Calculated properties

At the r2SCAN level, Sc4Pt2AgAu [R-3m] shows an unscreened intraband plasma energy of 4.80 eV, a lowest bare plasma energy over all polarisations of 4.55 eV, an energy of the lowest-lying plasmon of 11.84 eV, a plasmonic figure of merit −ε′/ε″ at 633 nm of 0.75, a solar absorptance α_s (opaque) of 39 % and a T_vis of a 10 nm film of 61 %.